Ga3RuMg3Ge2 (P-62m) by MACE-MPA-0 (machine-learned potential) → elastic constant C44 36.75 GPa, Poisson's ratio (Hill average) 0.359, longitudinal speed of sound in a polycrystal 4.029 km/s, transverse speed of sound in a polycrystal 1.889 km/s, elastic Debye temperature 242.9 K
Ca2SiGeO6 (Fm-3m) by RPA@r2SCAN → energy of formation -2.79 eV/atom
NaLaOS (P4/nmm) by PBEsol → volume 19.3 Å³/atom
Mo2Si3C5 (R3m), uniaxial strain ∥ [0001]: -1% by HSE06 → volume 11.2 Å³/atom
PbZnAg2Se4 (I-4) by LDA → energy of formation -0.24 eV/atom
Zn3HgMgS3Te2 (Cm) by HSE06 → calculated band gap 1.37 eV
K2AgSbO4 (I-4) by RPA@r2SCAN → energy of formation -1.39 eV/atom
ZrLuYP3 (Cmcm) by MS-B86bl (remark: doubtful: it includes the strain energy of another functional's geometry) → energy of mixing from Y2ZrP3 and Lu2ZrP3 in the I4/mmm structure 3.442 meV/atom
Ca4N2ClI (R-3m), biaxially strained by +2.4% in the (11-20) plane, cell otherwise fixed by GAM → calculated band gap 2.05 eV
Ir4As4Se3S (R3) by PET-OMAD-S (machine-learned potential) → volume 17.2 Å³/atom
PdS6F2 (C2/m) by rVV10 → mean electron mass 1.08 m_e
Sn4SSeTe2 (R3m), biaxially strained by +3.6% in the (11-20) plane, cell otherwise fixed by revPBE0 (remark: doubtful: the cells may differ in a second way, such as a distortion that only some of them made, so their differences needn't come from the stated change) → calculated band gap 1.20 eV